- SSb₂Se₃Sn [P2₁/m]: r2SCAN+rVV10 atomic volume 27.4 Å^3/atom